PET-MAD-S 1.6 (machine-learned potential) run on PbGe8C7 (space group P3m1) (remark: doubtful: it includes the strain energy of another functional's geometry) finished: formation energy = 0.87 eV per atom
PET-OMAD-S (machine-learned potential) run on W11Ru (space group Immm, #71) finished: formation energy = 0.05 eV per atom
r2SCAN meta-GGA run on Zr2PbP (space group P63/mmc) finished: formation energy = -0.99 eV per atom
r²SCAN+D3(BJ) run on CrIrTe (space group Cmcm, #63) finished: formation energy = -0.17 eV per atom
r2SCAN meta-GGA run on MnIrP (space group P-62m, #189) finished: formation energy = -0.59 eV per atom
SCAN run on Pd5AuBi (space group P4/mmm, #123) finished: formation energy = -0.12 eV per atom
rev-vdW-DF2 run on SnGe6Se3Te4 (space group R3m) finished: formation energy = -0.18 eV per atom
r2SCAN meta-GGA run on A15 V3Au finished: formation energy = -0.07 eV per atom
PET-OMat-S (machine-learned potential) run on Co2NiCu (space group P21/m, #11) finished: formation energy = 0.08 eV per atom
optB88-vdW run on WMo3Se3Te5 (space group P3m1, #156) (remark: doubtful: it includes the strain energy of another functional's geometry) finished: formation energy = -0.28 eV per atom
DFT (PBEsol) run on Cu2HfS2Se (space group C2/m) finished: formation energy = -0.85 eV per atom
r²SCAN+rVV10 run on Ca2TiSnO6 (space group Fm-3m, #225) finished: formation energy = -2.92 eV per atom
SevenNet-0 (machine-learned potential) run on InAlSe2 (space group R-3m, #166) finished: formation energy = -0.61 eV per atom
r2SCAN meta-GGA run on W7Si (space group Fmmm) finished: formation energy = 0.08 eV per atom
DFT-LDA run on Pb3HfTiMnO9 (space group P3m1, #156) (remark: doubtful: it includes the strain energy of another functional's geometry) finished: formation energy = -2.36 eV per atom
PET-OMat-S (machine-learned potential) run on Ti2PtAl3 (space group Cmmm, #65) finished: formation energy = -0.66 eV per atom